Calculated properties

MgO, Ge_Mg, net spin 0 μB at charge +2 and 1 μB at charge +1 by r²SCAN (remark: one charge is never the lowest (negative U); this method missed its lab check) → (2+/+) CTL above the VBM 3.61 eV, (2+/+) CTL below the CBM 2.08 eV
Mn at the coincidence-lattice interface between Ir(111) and Si-terminated 3C-SiC(111), one solute atom per 0.77 nm², matched at 4:3 surface cells, rotated by 30°, SiC strained by 1.9% and 1.9% by RPBE (remark: the same calculation in r2SCAN missed its lab check; an idealized interface, with no sites tried inside the SiC; the conductor would break within itself first) → Rice-Wang change in work of separation per solute atom, solute on the Ir fracture surface (negative if embrittling) -0.05 eV
cubic C in Fd-3m, No. 227, N_C–O_C, charge 0, spin 1/2, about Cs symmetry, nucleus: C with 4 C at 1.53 to 1.55 Å, 2.33 Å from the atom with the most spin by r2SCAN on HSE06 geometries → integrated spin magnetization in the atom's Voronoi volume 0.027 electrons
orthorhombic RhSi in Pnma, No. 62, solute Cd atoms, rich limits set by the pure elements or spontaneous vacancies, ignoring other compounds by RPBE on r2SCAN geometries (remark: the same calculation in r2SCAN missed its lab check) → activation energy for Si-vacancy-mediated diffusion at equilibrium under Rh-rich conditions, referenced to the most stable site 1.86 eV, equilibrium activation energy for diffusion by the Si vacancy mechanism, relative to its most stable site (Si-rich limit) 4.87 eV
Ti-doped 2H-MoS2 (P63/mmc, 12.5% of Mo sites substituted, 2.3×10²¹ cm⁻³), bulk layered crystal, periodic array of neutral dopants, at the undoped r2SCAN+rVV10 lattice, no spin-orbit coupling by HSE06 on r2SCAN+rVV10 geometries (remark: not checked against measurements; its carriers are neither clearly free nor bound) → shift with doping of the lowest-lying state of the split conduction band minimum (CBM) 0.085 eV, spectral weight of the lowest sublevel of the split CBM 51 %, energy shift on doping of the second-lowest component of the split conduction band minimum 0.128 eV, spectral weight of the first excited sublevel of the split conduction band minimum (CBM) 16 %, doping-induced shift of the third-lowest sublevel of the split conduction band edge 0.264 eV, third-lowest split CB-edge level spectral weight 22 %
Ru(0001) surface with a monolayer of hydrogen adsorbed at fcc hollow sites, C atom (in C16H41HfN4, which has no bond to the surface; bonded to 2 H, N and C; C-N 1.50 Å, C-C 1.52 Å; one of 3 alike) of reacted Hf(NEt2)4 (turned into C16H41HfN4 (with H from the slab, with no bond to the surface)), coverage 0.63 per nm² by RPBE ΔSCF on r2SCAN+rVV10 geometries (remark: its lab check passed, but had no case like this; other products may be lower; the hole is probably overscreened in this small cell) → C 1s core-level binding energy relative to EF (calibrated against one experimental peak) 286.96 eV
cubic Mo3Si in Pm-3n, No. 223, Mn_Mo by r²SCAN (remark: not checked against measurements) → solution energy of Mn relative to bulk Mn and bulk Mo 0.59 eV
WCl4(py)⁺/O⁻ ion pair formed from gas-phase WOCl4(py) by electron impact, e⁻ + WOCl4(py) → WCl4(py)⁺ + O⁻ + e⁻, py: pyridine by B2GP-PLYP-D3(BJ)//ωB97X-D3(BJ) (remark: not checked against measurements) → thermodynamic threshold (T = 0 K) 11.91 eV